Computed values

| Crystal | Space group | Case | Method | Electron band mass [mₑ] |
|---|---|---|---|---|
| KCdCO3F | P-6m2 | at 1.5 GPa | DFT-r2SCAN | 0.44 |
| PF5 | No. 85 | - | HSE06+D3 | 0.85 |
| C6H6N2O2Te | No. 2 | biaxial ε∥ = -2%, (001) plane | r2SCAN+D3(BJ) | 2.44 |
| HfTi2Pt4Sb4 | Ama2 | - | OFR2 | 0.62 |